Computed values

Calculations on orthorhombic carbon dioxide [Pbcn, #60] with r²SCAN yield an electron effective mass m* of 0.72 m_0.

With rev-vdW-DF2, we obtain for orthorhombic tin monoxide [Pmn21, #31] ((100) in-plane biaxial strain of -1%) an electron effective mass m* of 0.33 m_0.

With HSE, we obtain for tetragonal boron arsenide [P42/mnm, #136] an electron effective mass m* of 0.35 m_0.

Calculations on tetragonal ordered Al0.6Ga0.4N [I-4m2, #119] with optPBE-vdW yield an electron effective mass m* of 0.26 m_0.

With GGA-PBEsol, we obtain for rhombohedral Pb4GeSe3Te2 [R-3m, #166] (lattice fixed to that of Pb4SnSe3Te2) (remark: doubtful: the gap is so narrow that the bands may be inverted) an electron effective mass m* of 0.11 m_0.

With rev-vdW-DF2, we obtain for SrIn2O4 [C2/m] (remark: doubtful: it relaxed to a cell whose proportions differ from the given one's by over 8%) an electron effective mass m* of 0.22 m_0.

Calculations on HfS2 [P42/nmc] with HISS yield an electron effective mass m* of 0.43 m_0.

With GGA-PBEsol, we obtain for tetragonal Ag2MgSiO4 [I-4, #82] (pressure: 2 GPa) an electron effective mass m* of 0.36 m_0.

With GGA-PBEsol, we obtain for rhombohedral CaBiSbB2O7 [R3, #146] an electron effective mass m* of 0.56 m_0.

Calculations on TlBiS2 [R3m] with GGA-PBEsol yield an electron effective mass m* of 0.17 m_0.

With r²SCAN, we obtain for Al4InP2Sb3 [Imm2] (+1.5% uniaxial strain along [001], other dimensions held) (remark: doubtful) an electron effective mass m* of 0.41 m_0.

Calculations on CB4Cl6O [R3m] (+4.5% shear strain between [0001] and [11-20]) with r2SCAN+D3(BJ) (remark: doubtful: the result may have an error that comes from the set-up or the analysis) yield an electron effective mass m* of 2.88 m_0.

With rVV10, we obtain for monoclinic POF [P21, #4] (ε_[001] = +2.4%, uniaxial) an electron effective mass m* of 1.59 m_0.

Calculations on monoclinic Cd3SbI3 [Pm, #6] with optB88-vdW yield an electron effective mass m* of 0.14 m_0.

With GGA-PBEsol, we obtain for monoclinic ordered Cd0.25Hg0.25Zn0.5Se0.125S0.875 [Pm, #6] an electron effective mass m* of 0.09 m_0.

With HLE17, we obtain for K2PbTa2O7 [I4/mmm] an electron effective mass m* of 0.52 m_0.